First-principles data

FeNiHTeO6 (P21)
functional: r2SCAN+U
bulk modulus B_0: 143 GPa

Al2CoSe4 (Fd-3m)
functional: r2SCAN+rVV10
mean atomic volume: 20.6 Å³ per atom